Calculated properties

Crystal & Theory & Remark & log10 kf(200 °C) in s⁻¹ & log10 kf(300 °C) in s⁻¹ & log10 kf(400 °C) in s⁻¹ & log₁₀(k_−1/s⁻¹), reverse step, per site with θ = 1 for each reacting adsorbate, T = 300 °C \\
\hline
surface reaction Mo(OH)F4_ads → MoOF4_ads + H_ads on single-crystal Mo(110) & harmonic transition-state theory on optB88-vdW//rev-vdW-DF2 & the same calculation in rev-vdW-DF2 missed its lab check on barriers & 5.1 & 6.7 & 7.8 & -0.7 \\